| Formula | Symmetry | Functional | Remark | Result | experiment |
|---|---|---|---|---|---|
| Pb2BiTaO6 | Pmm2 | r²SCAN+rVV10 | doubtful: it includes the strain energy of another functional's geometry | enthalpy of formation -1.89 eV atom⁻¹ | - |
| Zn2GaAl3O8 | Cm | mBJ | - | theoretical smallest direct gap 4.015 eV | - |
| WSeTe | R3m | PBE+D3(BJ) | - | density ρ 9.845 g cm⁻³; mean nearest-neighbour (NN) spacing 2.601 Å; lattice parameter a 3.389 Å; c lattice constant 19.86 Å; avg. NN distance at the W site (6 neighbors) 2.629 Å | - |
| antiperovskite Fe3NiN | - | PBEsol | - | lattice parameter a 3.711 Å; density ρ 7.804 g cm⁻³; mean nearest-neighbour (NN) spacing 2.009 Å | a = 3.79 Å (cubic antiperovskite) |